DFT results

We ran r²SCAN+rVV10 on Ta_4 on single-layer WSe2 (minimum-energy configuration found, non-reacted with the surface) (remark: this method missed its lab check) and found that its formation energy per atom relative to the bulk metal is 3.56 eV and its mean adsorption energy per atom relative to free atoms (positive = exothermic) is 4.74 eV.
When an isolated 1.87 nm thick (101) slab of Al2Cu (#140) (30 atomic layers, Al termination top and bottom, bulk-truncated d12(Al–Cu) = 0.34 Å) is calculated with PBEsol on rescaled r²SCAN geometries (remark: this method missed its lab check on elements' work functions), the work function is 4.56 eV.
When a C atom (in C3H6O2; bonded to 3 H and C) of reacted EtCOOH (inserted into a surface Si-Si bond) on Si(100)-(2×1) with two H atoms per dimer, one at each end (at a coverage of 0.85/nm²) is calculated with PBEsol ΔSCF on r²SCAN+rVV10 geometries (remark: other products may be lower), the C 1s XPS peak position on a binding-energy scale zeroed at the adsorbate-free surface's vacuum level and calibrated with one measured line is 289.97 eV.
We ran HSE06 on r²SCAN geometries on an O atom (bonded to 3 In and 1 Ga; to 2 In and 1 Ga without the defect; 3.78 Å from the defect) at interstitial H (charge -1; as a hydroxyl; nearest metals In at 2.6 Å, In at 2.6 Å, In at 2.7 Å, Ga at 2.8 Å and In at 2.8 Å) in amorphous In-Ga-Zn oxide (In:Ga:Zn = 2:2:1) (remark: such values missed their lab check; a learned potential made the glass; it may ionize in a larger cell; metals trap two of the electrons, and in HSE06 such forms are almost never as stable as charge +1; the sign means little, as η is near 1) and found that its ¹⁷O QCC (C_Q) is 3.89 MHz.